Computed values

Task: estimate the LC-ωPBE-D3(BJ)/SMD//B3LYP-D4 result for the oxidation of the In–P bond in In(OH)2(H2O)-PH2 (a cluster model of InP) by aqueous H2O2 in the presence of H3O⁺ (stepwise oxidation mechanism, with 3 additional explicit waters, etchant as a preformed complex at 1 M) (remark: this method missed its lab check; no saddle was found, so a constrained structure stands in for it; includes the metal's uptake of water; the metal may hold too few waters).
Answer: Gibbs energy of the second transition state relative to the separated reactants (In-O forms, 25 °C) -347.4 kJ/mol

Q: What does LC-ωPBE-D3(BJ)/SMD//B3LYP-D4 give for H3PO4-assisted hydrolysis of the B-O bond in B(OH)2-OSi(OH)3 (a borosilicate glass cluster model) in aqueous solution (3 added explicit waters, c(etchant) = 1 mol/L, along the associative path) (remark: this method missed its lab check; in ωB97M-V/SMD it lies below a neighboring minimum, so is no barrier from that side)?
A: The Gibbs energy of the second transition state relative to the separated reactants (2 H transfers, 25 °C) is 49.6 kJ/mol and the Gibbs energy of the third transition state relative to the separated reactants (B-O breaks, 25 °C) is 53.2 kJ/mol.

Task: estimate the r2SCAN-D4/SMD//B3LYP-D4 result for the aqueous cleavage of the Si-Ge bond of Si(OSiH3)(GeH3)2-GeH3 (a cluster model of SiGe under its native oxide) by F⁻ (3 added explicit waters, c(etchant) = 1 mol/L, along the associative path) (remark: this method missed its lab check; no saddle was found, so a constrained structure stands in for it).
Answer: Gibbs energy of the second transition state relative to the separated reactants (Si-Ge breaks, 25 °C) 52.6 kJ/mol

Task: estimate the DLPNO-CCSD(T)/CBS//B3LYP-D4 plus ωB97M-V/SMD solvation result for the hydrolysis of the B–F bond in [B(OH)F2–F]⁻ by H2O in aqueous solution (3 further explicit waters, in pure water, dissociative path) (remark: this method missed its lab check; no saddle was found, so a constrained structure stands in for it; in ωB97M-V/SMD it lies below a neighboring minimum, so is no barrier from that side).
Answer: Gibbs energy of the second transition state relative to the separated reactants (B-O forms and H transfer, 25 °C) 86.1 kJ/mol

Task: estimate the ωB97M-V/C-PCM//B3LYP-D4 result for the aqueous reaction of water with the SiGe model cluster SiH(GeH3)(OH)-GeH3 that breaks the Si–Ge bond (in neat water with 3 additional explicit waters, direct route without adduct formation) (remark: this method missed its lab check; in ωB97M-V/SMD it lies below a neighboring minimum, so is no barrier from that side).
Answer: Gibbs energy of the second transition state relative to the separated reactants (H transfer, 25 °C) 60.7 kJ/mol

Q: What does LC-ωPBE-D3(BJ)/SMD//B3LYP-D4 give for the aqueous cleavage of the Sn-O bond of Sn(OH)3-OZn(OH)(H2O)2 (a cluster model of an oxide of In, Ga, Zn or Sn, such as IGZO or ITO) by HF2⁻ (extra explicit waters: 3, etchant: 1 M, path: new group binds to the metal first) (remark: this method missed its lab check; in ωB97M-V/SMD it lies below a neighboring minimum, so is no barrier from that side; includes the metal's uptake of water; the metal may hold too few waters; forms with a further bridge, which can be much lower, were left out)?
A: The Gibbs energy of the second transition state relative to the separated reactants (H transfer, 25 °C) is -78.6 kJ/mol.

Q: What does LC-ωPBE-D3(BJ)/SMD//B3LYP-D4 give for the aqueous cleavage of the Ge-O bond of GeH2(GeH3)-OH (a cluster model of germanium) by HF with H3O⁺ (3 further explicit waters, etchant at 1 mol/L, its parts already together, associative path) (remark: this method missed its lab check; no saddle was found, so a constrained structure stands in for it)?
A: The Gibbs energy of the second transition state relative to the separated reactants (Ge-O breaks, 25 °C) is 14.3 kJ/mol.

Task: estimate the r2SCAN-D4/SMD//B3LYP-D4 result for the aqueous cleavage of the Si-O bond of SiF2-O in the ring SiF2O(SiH2O) (a cluster model of strained SiO2) by acid hydrolysis with H3O⁺ (3 added explicit waters, c(etchant) = 1 mol/L, along the associative path) (remark: this method missed its lab check; in ωB97M-V/SMD it lies below a neighboring minimum, so is no barrier from that side; probably too high, as the hydronium must stay beside the bond).
Answer: Gibbs energy of the second transition state relative to the separated reactants (Si-O breaks and 2 H transfers, 25 °C) -12.7 kJ/mol

Q: What does ωB97M-V/SMD//B3LYP-D4 give for the aqueous Si etch reaction in which HF aided by acetic acid cleaves the Si-Si bond of the model cluster Si(SiH3)F2-SiH3 (1 M pre-complexed etchant, +3 explicit H2O, associative route) (remark: this method missed its lab check; no saddle was found, so a constrained structure stands in for it)?
A: The Gibbs energy of the second transition state relative to the separated reactants (Si-Si breaks, 25 °C) is 73.0 kJ/mol.

Q: What does ωB97M-V/C-PCM//B3LYP-D4 give for the cleavage by aqueous HF of the Zr–N bond in a Zr(OH)3-NHZr(OH)3 cluster modeling the oxidized surface of zirconium nitride (extra explicit waters: 3, etchant: 1 M, path: new group binds to the metal first) (remark: this method missed its lab check; no saddle was found, so a constrained structure stands in for it; includes the metal's uptake of water; the metal may hold too few waters; forms with a further bridge, which can be much lower, were left out)?
A: The Gibbs energy of the second transition state relative to the separated reactants (Zr-N breaks, 25 °C) is -165.7 kJ/mol.

Q: What does LC-ωPBE-D3(BJ)/SMD//B3LYP-D4 give for the aqueous cleavage of the Ti-N bond of Ti(NH2)3-NHTi(NH2)3 (a cluster model of a nitrogen-rich nitride of Ti) by H3PO4 (3 further explicit waters, etchant at 1 mol/L, a path on which the metal first binds the new group) (remark: this method missed its lab check; no saddle was found, so a constrained structure stands in for it; includes the metal's uptake of water; the metal may hold too few waters; forms with a further bridge, which can be much lower, were left out)?
A: The Gibbs energy of the second transition state relative to the separated reactants (Ti-N breaks, 25 °C) is -431.7 kJ/mol.

Task: estimate the ωB97M-V/SMD//B3LYP-D4 result for the aqueous cleavage of the Si-Si bond of Si(OH)-Si at a corner of a ten-atom cage cut from silicon and capped with H, as on a (111) face (a cluster model of silicon) by F⁻ (3 added explicit waters, c(etchant) = 1 mol/L, along the associative path) (remark: this method missed its lab check; no saddle was found, so a constrained structure stands in for it).
Answer: Gibbs energy of the second transition state relative to the separated reactants (Si-Si breaks, 25 °C) 53.9 kJ/mol

Q: What does DLPNO-CCSD(T)/CBS//B3LYP-D4 plus ωB97M-V/SMD solvation give for the breaking of the silicon-silicon bond in SiH(OH)2-SiH3 (a molecular model of silicon) by liquid water (in neat water with 3 additional explicit waters, direct route without adduct formation) (remark: this method missed its lab check; in ωB97M-V/SMD it lies below a neighboring minimum, so is no barrier from that side)?
A: The Gibbs energy of the second transition state relative to the separated reactants (2 H transfers, 25 °C) is 79.8 kJ/mol.

Task: estimate the ωB97M-V/C-PCM//B3LYP-D4 result for the breaking of the silicon-silicon bond in SiH(SiH3)2-SiH3 (a molecular model of silicon) by liquid water (in neat water with 3 additional explicit waters, direct route without adduct formation) (remark: this method missed its lab check; in ωB97M-V/SMD it lies below a neighboring minimum, so is no barrier from that side).
Answer: Gibbs energy of the second transition state relative to the separated reactants (2 H transfers, 25 °C) 140.3 kJ/mol

Q: What does ωB97M-V/SMD//B3LYP-D4 give for Hf–O bond cleavage in Hf(OH)2F-OHf(OH)3 (a cluster model of HfO2) by H2O2 in aqueous solution with the reagent's O–O bond left intact (extra explicit waters: 3, etchant: 1 M, path: new group binds to the metal first) (remark: this method missed its lab check; in ωB97M-V/SMD it lies below a neighboring minimum, so is no barrier from that side; includes the metal's uptake of water; the metal may hold too few waters; forms with a further bridge, which can be much lower, were left out)?
A: The Gibbs energy of the second transition state relative to the separated reactants (H transfer, 25 °C) is -82.9 kJ/mol and the Gibbs energy of the fourth transition state relative to the separated reactants (Hf-O forms and H transfer, 25 °C) is -65.8 kJ/mol.

Q: What does ωB97M-V/C-PCM//B3LYP-D4 give for the aqueous cleavage of the Si-O bond of Si(CH3)3-OSiH3 (a cluster model of a low-k organosilicate) by HF2⁻ (3 further explicit waters, etchant at 1 mol/L, associative path) (remark: this method missed its lab check; in ωB97M-V/SMD it lies below a neighboring minimum, so is no barrier from that side)?
A: The Gibbs energy of the second transition state relative to the separated reactants (Si-O breaks and H transfer, 25 °C) is 84.5 kJ/mol.

Task: estimate the PBE0-D3(BJ)/SMD//B3LYP-D4 result for the aqueous reaction of water with the GaAs model cluster Ga(OH)2(H2O)-AsH2 that breaks the Ga–As bond (microsolvated by 4 additional waters, hydrolysis in pure water) (remark: this method missed its lab check; in ωB97M-V/SMD it lies below a neighboring minimum, so is no barrier from that side; includes the metal's uptake of water; the metal may hold too few waters).
Answer: Gibbs energy of the second transition state relative to the separated reactants (Ga-As breaks, 25 °C) 26.9 kJ/mol

Q: What does r2SCAN-D4/SMD//B3LYP-D4 give for the cleavage of the SiH(OH)-Si backbond by F⁻ in water on an edge of the H-capped Si10 cage model of Si(100) (3 added explicit waters, c(etchant) = 1 mol/L, along the associative path) (remark: this method missed its lab check; no saddle was found, so a constrained structure stands in for it)?
A: The Gibbs energy of the second transition state relative to the separated reactants (Si-Si breaks, 25 °C) is 37.8 kJ/mol.

Task: estimate the PBE0-D3(BJ)/SMD//B3LYP-D4 result for the H3O⁺-promoted hydrolysis of the Si–N bond of the Si3N4 model cluster Si(NHSiH3)(OH)2-NHSiH3 in water (3 added explicit waters, c(etchant) = 1 mol/L, along the associative path) (remark: this method missed its lab check; in ωB97M-V/SMD it lies below a neighboring minimum, so is no barrier from that side).
Answer: Gibbs energy of the second transition state relative to the separated reactants (H transfer, 25 °C) 32.3 kJ/mol and Gibbs energy of the third transition state relative to the separated reactants (H transfer, 25 °C) 39.4 kJ/mol

Q: What does ωB97M-V/SMD//B3LYP-D4 give for aqueous silicon–hydrogen bond oxidation in the Si(SiH3)3–H cluster model of Si with HO2⁻ as the oxidant (1 M etchant, +3 explicit H2O, multi-step oxidation) (remark: this method missed its lab check; probably too high, as this functional overestimates saddles with a long O-O bond)?
A: The Gibbs energy of the second transition state relative to the separated reactants (H-O forms, Si-H breaks, O-O breaks and H transfer, 25 °C) is 91.0 kJ/mol.

Task: estimate the ωB97M-V/C-PCM//B3LYP-D4 result for the reaction in which Br2 in water oxidizes the gallium–phosphorus bond of the GaP model cluster GaCl2(H2O)-PH2 (1 M etchant, +3 explicit H2O, multi-step oxidation) (remark: this method missed its lab check; in ωB97M-V/SMD it lies below a neighboring minimum, so is no barrier from that side; includes the metal's uptake of water; the metal may hold too few waters).
Answer: Gibbs energy of the second transition state relative to the separated reactants (Ga-P breaks, 25 °C) -149.8 kJ/mol

Task: estimate the r2SCAN-D4/SMD//B3LYP-D4 result for the aqueous cleavage of the Si-N bond of Si(OSiH3)(NH2)2-NHSiH3 (a cluster model of silicon oxynitride) by F⁻ (3 further explicit waters, etchant at 1 mol/L, associative path) (remark: this method missed its lab check; in ωB97M-V/SMD it lies below a neighboring minimum, so is no barrier from that side).
Answer: Gibbs energy of the second transition state relative to the separated reactants (H transfer, 25 °C) 51.3 kJ/mol

Task: estimate the r2SCAN-D4/SMD//B3LYP-D4 result for the aqueous cleavage of the Si-N bond of Si(NHSiH3)3-NH2 (a cluster model of silicon nitride) by water (helped by acetic acid) (3 added explicit waters, c(etchant) = 1 mol/L, along the associative path) (remark: this method missed its lab check; in ωB97M-V/SMD it lies below a neighboring minimum, so is no barrier from that side).
Answer: Gibbs energy of the second transition state relative to the separated reactants (H transfer, 25 °C) 2.8 kJ/mol and Gibbs energy of the third transition state relative to the separated reactants (Si-N breaks, 25 °C) 6.9 kJ/mol

Q: What does ωB97M-V/C-PCM//B3LYP-D4 give for HF2⁻ attack on a SiH3-GeH3 cluster representing SiGe with Si–Ge bond rupture in aqueous medium (3 added explicit waters, c(etchant) = 1 mol/L, along the associative path) (remark: this method missed its lab check; no saddle was found, so a constrained structure stands in for it)?
A: The Gibbs energy of the second transition state relative to the separated reactants (Si-Ge breaks, 25 °C) is 67.5 kJ/mol.

Task: estimate the ωB97M-V/SMD//B3LYP-D4 result for the reaction in water in which HF, acting with H3PO4, cleaves the Si–O bond of a Si(OSiH3)F2-OSiH3 cluster used to model SiO2 (1 M pre-complexed etchant, +3 explicit H2O, associative route) (remark: this method missed its lab check; in ωB97M-V/SMD it lies below a neighboring minimum, so is no barrier from that side).
Answer: Gibbs energy of the second transition state relative to the separated reactants (H transfer, 25 °C) 34.7 kJ/mol

Q: What does ωB97M-V/C-PCM//B3LYP-D4 give for Si-N acid hydrolysis of Si(NHSiH3)(OSiH3)(OH)-NHSiH3 (SiON cluster model) by H3O⁺(aq) (3 added explicit waters, c(etchant) = 1 mol/L, along the associative path) (remark: this method missed its lab check; in ωB97M-V/SMD it lies below a neighboring minimum, so is no barrier from that side)?
A: The Gibbs energy of the second transition state relative to the separated reactants (H transfer, 25 °C) is 41.6 kJ/mol and the Gibbs energy of the third transition state relative to the separated reactants (H transfer, 25 °C) is 48.5 kJ/mol.

Task: estimate the LC-ωPBE-D3(BJ)/SMD//B3LYP-D4 result for acidic Si–N hydrolysis (cluster: Si(CH3)3-NHSiH3, model for: SiCN, etchant: aq. H3O⁺) (3 added explicit waters, c(etchant) = 1 mol/L, along the associative path) (remark: this method missed its lab check; in ωB97M-V/SMD it lies below a neighboring minimum, so is no barrier from that side).
Answer: Gibbs energy of the second transition state relative to the separated reactants (Si-N breaks, 25 °C) 33.5 kJ/mol

Q: What does LC-ωPBE-D3(BJ)/SMD//B3LYP-D4 give for the combined attack of HF and H3O⁺ on SiF3–OB(OH)2 with Si–O bond rupture in water (molecular model of borosilicate glass) (1 M pre-complexed etchant, +3 explicit H2O, associative route) (remark: this method missed its lab check; a structure keeps a stray imaginary mode)?
A: The Gibbs energy of the second transition state relative to the separated reactants (Si-O forms and H transfer, 25 °C) is 35.9 kJ/mol.

Q: What does PBE0-D3(BJ)/SMD//B3LYP-D4 give for the aqueous cleavage of the P-O bond of [PH(O)2-OPH(O)2]²⁻ by water (3 further explicit waters, in pure water, associative path) (remark: this method missed its lab check; in ωB97M-V/SMD it lies below a neighboring minimum, so is no barrier from that side; continuum solvation is poor at so high a charge)?
A: The Gibbs energy of the second transition state relative to the separated reactants (P-O breaks, 25 °C) is 95.9 kJ/mol.

Task: estimate the LC-ωPBE-D3(BJ)/SMD//B3LYP-D4 result for the reaction in water of the HF2⁻ anion with the silicon nitride model compound Si(NH2)2(OH)-N(SiH3)2 to break the Si–N bond (3 added explicit waters, c(etchant) = 1 mol/L, along the associative path) (remark: this method missed its lab check; in ωB97M-V/SMD it lies below a neighboring minimum, so is no barrier from that side).
Answer: Gibbs energy of the second transition state relative to the separated reactants (2 H transfers, 25 °C) 23.1 kJ/mol

Task: estimate the LC-ωPBE-D3(BJ)/SMD//B3LYP-D4 result for the aqueous cleavage of the Si-O bond of SiF3-OSi(OH)3 (a cluster model of SiO2) by water (3 further explicit waters, in pure water, associative path) (remark: this method missed its lab check; in ωB97M-V/SMD it lies below a neighboring minimum, so is no barrier from that side).
Answer: Gibbs energy of the second transition state relative to the separated reactants (H transfer, 25 °C) 2.0 kJ/mol

Q: What does r2SCAN-D4/SMD//B3LYP-D4 give for the aqueous cleavage of the Si-O bond of Si(OH)2F-OSiH3 (a cluster model of SiO2) by water (helped by HF) (3 further explicit waters, etchant at 1 mol/L, associative path) (remark: this method missed its lab check; in ωB97M-V/SMD it lies below a neighboring minimum, so is no barrier from that side)?
A: The Gibbs energy of the second transition state relative to the separated reactants (H transfer, 25 °C) is 47.5 kJ/mol.